DFT results

[hybrid DFT (HSE06)] TaTi3Si4 (Pm): energy of formation = -0.8 eV per atom
[DFT-LDA] Ni6InSb (P-6m2, hexagonal) (remark: doubtful: it includes the strain energy of another functional's geometry): energy of formation = -0.2 eV per atom
[DFT-LDA] CaMgSb (I4/mmm, tetragonal): energy of formation = -0.8 eV per atom
[DFT (r2SCAN)] LuInC3N6 (R3, rhombohedral): energy of formation = -0.4 eV per atom
[MS-PBEl] Cd3Ga3Te2SeI3 (P31m, trigonal) (remark: doubtful: it includes the strain energy of another functional's geometry): energy of formation = -0.4 eV per atom
[hybrid DFT (HSE06)] ordered Sn0.25Ge0.75 (R-3m, rhombohedral): energy of formation = 0.0 eV per atom
[r2SCAN+rVV10] K3YLu2Te6 (C2/m, monoclinic): energy of formation = -1.6 eV per atom
[LAK] VMnIn (I4mm, tetragonal) (remark: doubtful: it includes the strain energy of another functional's geometry): energy of formation = 0.4 eV per atom
[MACE-MPA-0 (machine-learned potential)] Cd2HgSeTe2 (Cm, monoclinic): energy of formation = -0.4 eV per atom
[DFT (r2SCAN)] SrPd2Zn (R-3m, rhombohedral): energy of formation = -0.6 eV per atom
[PET-OMAD-S (machine-learned potential)] ordered AgAlS0.5Se1.5 (C2, monoclinic): energy of formation = -0.6 eV per atom
[DFT (PBEsol)] ordered SnS0.25Se0.5Te0.25 (R3m, rhombohedral): energy of formation = -0.4 eV per atom